DFT results

| crystal | symmetry | system | theory | remark | result |
|---|---|---|---|---|---|
| sodium manganese(III) oxide(010) surface | Pmmn | - | r²SCAN+U | - | H2O adsorption energy at a metal or metalloid cation site -0.56 eV; CO adsorption energy at a metal or metalloid cation site -0.13 eV; CO adsorption energy minus H2O adsorption energy on a metal/metalloid cation 0.44 eV |
| Ge2 Li1 O6 V1(110) surface | C2/c | on: cation | r²SCAN+U | - | H2O adsorption energy at a metal or metalloid cation site -1.01 eV; NH3 adsorption energy at a metal or metalloid cation site -1.13 eV; H2O adsorption energy minus NH3 adsorption energy on a metal/metalloid cation 0.11 eV |
| Ba3 O6 Y2(001) surface | I4/mmm | - | DFT-r2SCAN | with the H2O split | H2O adsorption energy at a metal or metalloid cation site -1.61 eV |
| cesium manganate(VI) | Pnma | (001) slab | r²SCAN+U | - | H2O adsorption energy at a metal or metalloid cation site -0.62 eV; NH3 adsorption energy at a metal or metalloid cation site -0.40 eV; H2O adsorption energy minus NH3 adsorption energy on a metal/metalloid cation -0.22 eV |
| Ba1 O16 V8(011) surface | P-1 | - | r²SCAN+U | with the H2O split | H2O adsorption energy at a metal or metalloid cation site -1.07 eV; H2O adsorption energy minus NH3 adsorption energy on a metal/metalloid cation 0.05 eV |
| Fe2 Ge3 O8(100) surface | P43212 | on: cation | r²SCAN+U | with the H2O split | H2O adsorption energy at a metal or metalloid cation site -1.42 eV |
| spinel cobalt(II) chromite(100) surface | Fd-3m | - | r²SCAN+U | - | H2O adsorption energy at a metal or metalloid cation site -1.67 eV; NH3 adsorption energy at a metal or metalloid cation site -1.67 eV; H2O adsorption energy minus NH3 adsorption energy on a metal/metalloid cation 0.00 eV |
| double perovskite barium manganese tungstate(111) surface | - | - | r²SCAN+U | - | H2O adsorption energy at a metal or metalloid cation site -0.87 eV; CO adsorption energy at a metal or metalloid cation site -0.65 eV; CO adsorption energy minus H2O adsorption energy on a metal/metalloid cation 0.22 eV |
| spinel zinc iron oxide(110) surface | - | on: cation | r²SCAN+U | with the H2O split | H2O adsorption energy at a metal or metalloid cation site -1.92 eV; H2O adsorption energy minus NH3 adsorption energy on a metal/metalloid cation -0.27 eV |
| huntite-type erbium ferroborate(10-11) surface | R32 | - | r²SCAN+U | with the H2O split | H2O adsorption energy at a metal or metalloid cation site -1.38 eV; H2O adsorption energy minus NH3 adsorption energy on a metal/metalloid cation 0.18 eV |
| Y2O2(O2) | C2/m | (11-1) surface | DFT-r2SCAN | - | H2O adsorption energy at a metal or metalloid cation site -0.91 eV; NH3 adsorption energy at a metal or metalloid cation site -0.84 eV; H2O adsorption energy minus NH3 adsorption energy on a metal/metalloid cation -0.07 eV |
| monoclinic SFWO(010) surface | - | - | r²SCAN+U | - | H2O adsorption energy at a metal or metalloid cation site -0.96 eV; CO adsorption energy at a metal or metalloid cation site -0.31 eV; CO adsorption energy minus H2O adsorption energy on a metal/metalloid cation 0.65 eV |